| Crystal | System | Theory | Remark | Core-level Mo 3d5/2 binding energy (from the Fermi level, calibrated to one measured line) [eV] | Core-level Mo 3d5/2 binding-energy shift (relative to the substrate's own line) [eV] | Initial-state part of the Mo 3d5/2 shift (relative to the substrate's own line) [eV] | Final-state (screening) part of the Mo 3d5/2 shift (relative to the substrate's own line) [eV] |
|---|---|---|---|---|---|---|---|
| Mo(110)-(2×1)-O (θ = 1/2, 3-fold hollow sites) | surface Mo atom (bonded to O and 10 Mo, and to 2 O of the adsorbate; 1.1 Å below the adsorbate-free surface's top heavy atom) beside reacted RuO4 (split into O3Ru (on Mo) and O (on Mo)), 0.89 nm⁻² coverage | r2SCAN ΔSCF on r2SCAN+rVV10 geometries | its lab check passed, but had no case like this; other products may be lower | 228.41 | 0.52 | 0.55 | -0.03 |